Calculated properties

Task: estimate the DFT (r2SCAN) result for Mo3Si4(112) surface [I4/mmm, #139].
Answer: E_surf 2.42 J m⁻²

Task: estimate the DFT (r2SCAN) result for the (110) surface of Ti2Fe3Pt3 [Pmmm].
Answer: E_surf 2.30 J m⁻²

Task: estimate the DFT (r2SCAN) result for zircon-type scandium vanadate(100) surface [I4_1/amd, #141].
Answer: E_surf 0.60 J m⁻²

Task: estimate the r2SCAN+rVV10 result for Cs2TeSe4(100) surface [C2/m, #12].
Answer: E_surf 0.28 J m⁻²

Task: estimate the DFT (r2SCAN) result for the (11-20) surface of NaSrP [P-62m] (remark: may be polar).
Answer: E_surf 0.77 J m⁻²

Task: estimate the r2SCAN+rVV10 result for Hg2CdTeS2(010) surface [Cmc2_1, #36].
Answer: E_surf 0.31 J m⁻²

Task: estimate the DFT (r2SCAN) result for ScCrTeO6(10-13) surface [P-31c, #163] (remark: may be polar).
Answer: E_surf 1.19 J m⁻²

Q: What does DFT (r2SCAN) give for MnNi2(116) surface [I4_1/amd, #141]?
A: The E_surf is 2.11 J m⁻².